Calculated properties

[r²SCAN+rVV10] fluorinated anatase TiO2 (001) with terminal F at 4.7 atoms per nm², etch step HCl(g) → Cl (on 1 Ti) + H (on 1 O), with the surface's Ti-F formed (HCl splitting its H-Cl bond, starting over Ti and O), 1.28 nm² surface cell (remark: not checked against measurements): adsorption energy before reaction (negative if bound) = -0.27 eV, reaction energy (from the separated reactants to the product) = -0.68 eV
[rev-vdW-DF2//r²SCAN+rVV10] otherwise clean GaAs(001) c(4x4)α, reaction AsH3(g) + Cl* → AsH2* + HCl(g) (exchange with a surface group; the molecule's H atom bonds to the surface group's Cl atom, and the rest of the molecule stays on the surface) at a surface Ga atom, one neighbouring As carries H, the dimer sits mid-block, 1.28 nm² cell (remark: not checked against measurements): adsorption energy before reaction (negative if bound) = -0.54 eV, reaction energy (from the separated reactants to the separated products) = 0.41 eV, reaction energy (from the separated reactants to the adsorbed products, before desorption) = 0.58 eV
[HSE06-D3(BJ)//r²SCAN+rVV10 with a CCSD(T) cluster correction] OH-terminated α-cristobalite SiO2(101) with 4.9 OH nm⁻² as single silanols, reaction O-SiH3* + iPrOH → O-SiH2(OiPr)* + H2 (co-reactant's ligand exchange; following O-H* + SiH3(NiPr2) → O-SiH3* + HNiPr2; the grafted Si is bonded to one O of the surface), 1.63 nm² supercell (remark: not checked against measurements): adsorption energy before reaction (negative if bound) = -0.88 eV, reaction energy (from the separated reactants to the separated products) = -1.41 eV, reaction energy (from the separated reactants to the adsorbed products, before desorption) = -1.47 eV, desorption energy of the gaseous product = 0.06 eV
[rev-vdW-DF2//r²SCAN+rVV10] clean AlN(10-10) surface, etch step *Al + *NH2 + HBr(g) → *Al-Br + NH3(g) (HBr turning NH2 into NH3; once the site has reacted with 2 HBr), 0.93 nm² surface cell (remark: not checked against measurements): adsorption energy before reaction (negative if bound) = -0.87 eV, reaction energy (from the separated reactants to the separated products) = 0.70 eV
[RPBE//r²SCAN+rVV10] HfO2 (amorphous, OH coverage 6.7 nm⁻²), reaction O-ZrCl3* + H2O → O-ZrCl2(OH)* + HCl (co-reactant's ligand exchange; following O-H* + ZrCl4 → O-ZrCl3* + HCl; the grafted Zr is bonded to one O and one OH of the surface), 1.19 nm² supercell (remark: not checked against measurements; includes a rearrangement of the surface; one patch of a glass that a learned potential made): adsorption energy before reaction (negative if bound) = -0.39 eV
[RPBE//r²SCAN+rVV10] β-Si3N4(0001) with NH2 at 6.0 × 10¹⁴ cm⁻² and NH at 6.0 × 10¹⁴ cm⁻², reaction Al-N-H* + BCl3 → Al-N-BCl2* + HCl (next cycle's ligand exchange; following N-H* + AlMe3 → N-AlMe2* + CH4 and then N-AlMe2* + NH3 → N-AlMe(NH2)* + CH4 and then N-AlMe(NH2)* + NH3 → N-Al(NH2)2* + CH4; the grafted Al is bonded to one N and two NH2 of the surface), 1.50 nm² supercell (remark: not checked against measurements): adsorption energy before reaction (negative if bound) = -1.20 eV, reaction energy (from the separated reactants to the separated products) = -0.53 eV, reaction energy (from the separated reactants to the separated products, at the best site found) = -0.62 eV, reaction energy (from the separated reactants to the adsorbed products, before desorption) = -0.42 eV, desorption energy of the gaseous product = -0.10 eV
[r²SCAN+rVV10] bare GaSb(110), etch step *SbH + HF(g) → F (on 1 Ga) + *SbH-H (HF splitting its H-F bond; once the site has reacted with 1 HF), 1.58 nm² cell (remark: not checked against measurements): adsorption energy before reaction (negative if bound) = -0.72 eV, reaction energy (from the separated reactants to the product) = -0.09 eV, energy of the same dissociation (from the separated reactants to its lowest product found, which may be bonded otherwise than in the equation) = -0.44 eV
[rev-vdW-DF2//r²SCAN+rVV10] (2×1)-reconstructed Ge(100) surface with each dimer atom capped by a single H, etch step (*Ge)2(*GeH)GeH + N2O(g) → (*Ge)2GeH-O-*GeH + N2(g) (N2O inserting O into the Ge-Ge dimer bond), 1.28 nm² surface cell (remark: not checked against measurements): adsorption energy before reaction (negative if bound) = -0.14 eV, reaction energy (from the separated reactants to the separated products) = -2.65 eV, reaction energy (from the separated reactants to the adsorbed products, before desorption) = -2.75 eV, desorption energy of the gaseous product = 0.10 eV
[HSE06-D3(BJ)//r²SCAN+rVV10] Si(100)-2×1 with both atoms of every dimer capped by a single H, reaction Si-H* + Ni(iPr-amd)2 → Si-Ni(iPr-amd)* + HiPr-amd (ligand exchange on a hydrogen-ended surface; iPr-amd = N,N'-diisopropylacetamidinato), 1.18 nm² surface cell (remark: not checked against measurements): adsorption energy before reaction (negative if bound) = -1.06 eV, reaction energy (from the separated reactants to the separated products) = -0.12 eV, reaction energy (from the separated reactants to the separated products, at the best site found) = -0.25 eV, reaction energy (from the separated reactants to the adsorbed products, before desorption) = -1.37 eV, desorption energy of the gaseous product = 1.26 eV
[rev-vdW-DF2//r²SCAN+rVV10] clean InN(10-10) surface, reaction AlCl3(g) → AlCl2* + Cl* (dissociative adsorption; AlCl2 goes to the N atom and Cl to the In atom) at two bonded surface atoms (bare In and bare N), 1.61 nm² surface cell (remark: not checked against measurements): adsorption energy before reaction (negative if bound) = -3.36 eV, reaction energy (from the separated reactants to the product) = -3.70 eV
[RPBE//r²SCAN+rVV10] clean InP(110) surface, reaction GeH4(g) → GeH3* + H* (dissociative adsorption; GeH3 goes to the In atom and H to the P atom) at two bonded surface atoms (bare In and bare P), 1.47 nm² surface cell (remark: not checked against measurements): adsorption energy before reaction (negative if bound) = 0.09 eV, reaction energy (from the separated reactants to the product) = 0.14 eV, reaction energy (from the separated reactants to the product, at the best site found) = -0.33 eV
[rev-vdW-DF2//r²SCAN+rVV10] clean InAs(110) surface, reaction NH3(g) → NH2* + H* (dissociative adsorption; NH2 goes to the In atom and H to the As atom) at two bonded surface atoms (bare In and bare As), 1.57 nm² surface cell (remark: not checked against measurements): adsorption energy before reaction (negative if bound) = -0.99 eV, reaction energy (from the separated reactants to the product) = 0.62 eV
[rev-vdW-DF2//r²SCAN+rVV10] fluorinated In2O3(111) surface of the bixbyite phase at a F coverage of 3.4 nm⁻², ligand transfer F* + Al(C2H5)3 → C2H5* + AlF(C2H5)2, which hands C2H5 to a top In atom (originally bonded to 3 O and 3 F), 1.78 nm² surface cell (remark: not checked against measurements; the reagent may bind far more strongly at the surface's O): adsorption energy before reaction (negative if bound) = -1.53 eV
[ωB97M-V//r²SCAN+rVV10] hydroxylated ZnO (wurtzite) (0001), 5.6 bridging OH/nm^2, reaction O-GaCl2* + H2O → O-GaCl(OH)* + HCl (co-reactant's ligand exchange; following O-H* + GaCl3 → O-GaCl2* + HCl; the grafted Ga is bonded to one O and one OH of the surface), 1.08 nm² surface cell (remark: not checked against measurements; the polar slab has an unscreened field; the reference surface relaxed to a lower form): adsorption energy before reaction (negative if bound) = -1.12 eV, reaction energy (from the separated reactants to the separated products) = 1.97 eV, reaction energy (from the separated reactants to the separated products, at the best site found) = 0.55 eV
[rev-vdW-DF2//r²SCAN+rVV10] tetragonal SrTiO3(001) exposing a bare SrO surface plane, etch step CCl4(g) → CCl3 (on 1 Sr) + Cl (on 2 Sr), where the CCl3 is held only through its Cl, with no bond from its C to the surface (CCl4 breaking its C-Cl bond), 1.21 nm² surface cell (remark: not checked against measurements): adsorption energy before reaction (negative if bound) = -0.65 eV, energy of the same dissociation (from the separated reactants to its lowest product found, which may be bonded otherwise than in the equation) = 0.07 eV
[HSE06-D3(BJ)//r²SCAN+rVV10] clean NiO(100), etch step COF2(g) → COF (on 1 Ni and 1 O) + F (on 2 Ni), with the surface's Ni-O parted (COF2 breaking its C-F bond), 1.38 nm² surface cell (remark: not checked against measurements; no Hubbard U; the adsorbed state is a chemically bound adduct; the path starts from an adduct): adsorption energy before reaction (negative if bound) = -0.96 eV